triclinic BiSbS2Br2 (space group P-1); HSE06+D3(BJ) (remark: doubtful); orientationally averaged effective hole mass (harmonic average): 0.936 m_0
tetragonal ordered Zr0.5Ti0.5WSi (space group P4mm); PBEsol+DMFT; largest long-lived d-shell local moment in the paramagnetic state: 0.145 μ_B; maximum equal-time d-shell moment: 1.628 μ_B; quasiparticle mass enhancement: 1.068
InSb-IV (space group Cmcm), -1.2% uniaxial strain along [100]; LDA; computed band gap Eg: 0.0 eV [measured: unstrained InSb (ZnS type, F-43m): band gap = 0.17 eV (298 K)]
orthorhombic ordered KNa0.5Li0.5S0.5Se0.5 (space group Pmm2), -0.5% biaxial strain in the (100) plane; PBEsol; V/N: 25 Å³/atom
orthorhombic Al2InAs3 (space group Imm2), -1.2% biaxial strain in the (001) plane; PBEsol; softest optical mode frequency at q = 0 (negative if unstable): 63.28 cm-1; mean phonon thermal conductivity κph at a temperature of 300 K: 19.38 W/m-K; κl,avg (300 K, no isotope scattering): 19.41 W/m-K
wurtzite MgSe, -2.4% biaxial strain in the (10-10) plane; r²SCAN (remark: without LO-TO splitting); top zone-centre optical mode: 305 cm-1
monoclinic Zn3Mg3S2Te3Se (space group Cm), -2% uniaxial strain along [010]; r²SCAN; lattice parameter a: 18.46 Å; lattice parameter b: 4.123 Å; lattice parameter c: 8.479 Å; density: 4.203 g/cm^3; average nearest-neighbor distance ⟨dNN⟩: 2.497 Å; minimum distance from Mg to its nearest neighbors: 2.481 Å
La2Cu (space group P-3m1); SOGGA; density of states N(E) averaged over approximately EF ± 0.2 eV: 1.046 states/eV per atom; free-carrier plasma energy in the c direction: 4.122 eV; ρ0λ along c: 12.65 10⁻¹⁶ Ω m²
orthorhombic PtCo3Ru2V2 (space group Fmmm); HSE06; V/N: 12 Å³/atom
Nb3Ru4Cu (space group I4/mmm); PBEsol; density of states N(E) averaged over approximately EF ± 0.2 eV: 0.349 states/eV per atom; GH: 100.2 GPa; modulus of elasticity (Hill average): 265.4 GPa; elastic stiffness c11: 407.0 GPa; elastic stiffness c12: 164.0 GPa; elastic stiffness c13: 188.6 GPa
tetragonal TlK4F5 (space group I4); HISS; computed minimum direct band gap: 6.181 eV
RuNiGe2 (space group P4/mmm); MACE-MPA-0 (machine-learned potential); GH: 23.32 GPa; modulus of elasticity (Hill average): 66.98 GPa; elastic stiffness c11: 243.0 GPa; elastic stiffness c12: 136.2 GPa; elastic stiffness c13: 144.7 GPa; elastic stiffness c33: 240.2 GPa